| formula | space group | case | functional | surface formation energy [J m⁻²] |
|---|---|---|---|---|
| Pd3Au2In2Sn | R3m | (11-20) surface, 4.4 Å film | DFT (PBEsol) | 0.97 |